Calculated properties

Crystal, Space group, Case, Method, Polarization-dependent reflectance difference (633 nm) [points]
hexagonal Mg2SiB6, P6/mmm, -, r2SCAN meta-GGA, 23
tetragonal MgIn4N5, I-4, "wavelength: 633, thickness: 10", r2SCAN+rVV10, 0